With r2SCAN+rVV10, we obtain for a film of TiN (100) [Fm-3m] on SnSb2Te4 (0001) [R-3m] a shortest nearest-neighbor distance across the interface of 3.06 Å and an interface dipole of -1.31 eV.
With r2SCAN+rVV10, we obtain for a film of SrRuO3 (010) [Pnma] on SiS2 (010) [Ibam] a shortest nearest-neighbor distance across the interface of 2.36 Å and an interface dipole of 1.29 eV.
With r2SCAN+rVV10, we obtain for a film of Ru (10-10) [P6_3/mmc] on NaMgAs (001) [P4/nmm] a shortest nearest-neighbor distance across the interface of 2.64 Å and an interface dipole of 3.41 eV.
With r2SCAN+rVV10, we obtain for I4/m Nb5Se4(110) on Fm-3m CaF2(111), fit 2 a shortest nearest-neighbor distance across the interface of 2.15 Å and an interface dipole of 1.02 eV.
With r2SCAN+rVV10, we obtain for a film of CuAl (001) [C2/m] on CuAlTe2 (001) [I-42d] a shortest nearest-neighbor distance across the interface of 2.33 Å and an interface dipole of -1.08 eV.
Calculations on a film of TiN (100) [Fm-3m] on Li2Se (111) [Fm-3m] with r2SCAN+rVV10 yield a shortest nearest-neighbor distance across the interface of 2.09 Å and an interface dipole of 0.362 eV.
Calculations on a film of NbC (100) [Fm-3m] on Ca3WO6 (010) [P2_1/c], lattice match 2 with r2SCAN+rVV10 yield a shortest nearest-neighbor distance across the interface of 1.95 Å and an interface dipole of 0.383 eV.
With r2SCAN+rVV10, we obtain for a film of Be (10-10) [P6_3/mmc] on CaMoO4 (112) [I4_1/a] a shortest nearest-neighbor distance across the interface of 1.60 Å and an interface dipole of 0.651 eV.
With r2SCAN+rVV10, we obtain for a film of NiSb (0001) [P6_3/mmc] on BaO2 (110) [I4/mmm], lattice match 4 a shortest nearest-neighbor distance across the interface of 1.75 Å and an interface dipole of 3.14 eV.
With r2SCAN+rVV10, we obtain for a film of Pd5B2 (100) [C2/c] on AlGaN2 (100) [Pmc2_1] [wurtzite (11-20)] a shortest nearest-neighbor distance across the interface of 1.45 Å and an interface dipole of 0.297 eV.
Calculations on Pm-3m NiAl(110) on I-42d AgAlS2(101) with r2SCAN+rVV10 yield a shortest nearest-neighbor distance across the interface of 2.30 Å and an interface dipole of -0.00431 eV.
Calculations on a film of RuO2 (100) [P4_2/mnm] on RbLaSe2 (10-14) [R-3m] with r2SCAN+rVV10 yield a shortest nearest-neighbor distance across the interface of 2.25 Å and an interface dipole of 1.38 eV.
With r2SCAN+rVV10, we obtain for P43212 Y2Ge2O7(001) on I-42d SiO2(001) a shortest nearest-neighbor distance across the interface of 1.59 Å.
Calculations on Pnma IrGe(001) on F-43m GaP(100) with r2SCAN+rVV10 yield a shortest nearest-neighbor distance across the interface of 2.25 Å.
With r2SCAN+rVV10, we obtain for a film of Ac (100) [Fm-3m] on Ga2AsP (001) [P-4m2] [zincblende (100)], lattice match 3 a shortest nearest-neighbor distance across the interface of 3.12 Å and an interface dipole of -1.73 eV.
With r2SCAN+rVV10, we obtain for a film of W (110) [Im-3m] on Ca3V2O8 (11-2) [C2/m] a shortest nearest-neighbor distance across the interface of 2.00 Å and an interface dipole of 1.34 eV.
With r2SCAN+rVV10, we obtain for Fm-3m Pt(110) on I41/amd HfSiO4(101), fit 2 a shortest nearest-neighbor distance across the interface of 2.11 Å and an interface dipole of 1.03 eV.
Calculations on a film of Cu3Sn (100) [Pmmn] on TiO2 (101) [P4_2/mnm] with r2SCAN+rVV10 yield a shortest nearest-neighbor distance across the interface of 2.01 Å and an interface dipole of 0.0666 eV.
Calculations on a film of Na (110) [Im-3m] on Zn2PN3 (100) [Cmc2_1] with r2SCAN+rVV10 yield a shortest nearest-neighbor distance across the interface of 2.31 Å and an interface dipole of -0.671 eV.
With r2SCAN+rVV10, we obtain for Fm-3m Ca(110) on Pnma Sr3GeO(100) a shortest nearest-neighbor distance across the interface of 2.33 Å and an interface dipole of 1.20 eV.
With r2SCAN+rVV10, we obtain for a film of Zr5Ge3 (10-10) [P6_3/mcm] on GaN (110) [F-43m] a shortest nearest-neighbor distance across the interface of 2.25 Å and an interface dipole of -0.522 eV.
With r2SCAN+rVV10, we obtain for a film of Si3Ge (210) [P-4m2] [diamond structure (310)] on Pb2ZrTiO6 (100) [I4mm] [perovskite (110)] a shortest nearest-neighbor distance across the interface of 1.68 Å and an interface dipole of 2.87 eV.
With r2SCAN+rVV10, we obtain for a film of Al (110) [Fm-3m] on ZnSnSb2 (110) [I-42d], lattice match 3 a shortest nearest-neighbor distance across the interface of 2.59 Å and an interface dipole of -0.551 eV.
Calculations on a film of Al (111) [Fm-3m] on Ca2PI (0001) [R-3m] with r2SCAN+rVV10 yield a shortest nearest-neighbor distance across the interface of 3.43 Å and an interface dipole of 0.295 eV.
With r2SCAN+rVV10, we obtain for a film of AgLaOS (001) [P4/nmm] on MgAl2O4 (100) [Fd-3m] a shortest nearest-neighbor distance across the interface of 2.11 Å.
With r2SCAN+rVV10, we obtain for a film of Zr (10-10) [P6_3/mmc] on CuAlSe2 (110) [I-42d], lattice match 4 a shortest nearest-neighbor distance across the interface of 2.59 Å and an interface dipole of -0.636 eV.
Calculations on a film of TaSi2 (10-10) [P6_422] on LaVO4 (001) [P2_1/c] with r2SCAN+rVV10 yield a shortest nearest-neighbor distance across the interface of 1.73 Å and an interface dipole of -0.156 eV.
Calculations on a film of InGaAs2 (100) [P-4m2] [zincblende (110)] on SiO2 (100) [I-42d] with r2SCAN+rVV10 yield a shortest nearest-neighbor distance across the interface of 1.86 Å.
Calculations on Fm-3m AgBr(111) on F-43m GaAs(111)A, fit 4 with r2SCAN+rVV10 yield a shortest nearest-neighbor distance across the interface of 2.39 Å.
With r2SCAN+rVV10, we obtain for a film of Co2B (101) [I4/mcm] on SrZrN2 (10-14) [R-3m] a shortest nearest-neighbor distance across the interface of 1.93 Å and an interface dipole of 2.16 eV.
Calculations on a film of FePt (001) [P4/mmm] on Sm2O2Se (01-11) [P-3m1] with r2SCAN+rVV10 yield a shortest nearest-neighbor distance across the interface of 2.15 Å and an interface dipole of 1.48 eV.
With r2SCAN+rVV10, we obtain for a film of MoP (10-10) [P-6m2] on Cu2CdSiS4 (110) [Pmn2_1] a shortest nearest-neighbor distance across the interface of 2.24 Å and an interface dipole of 0.770 eV.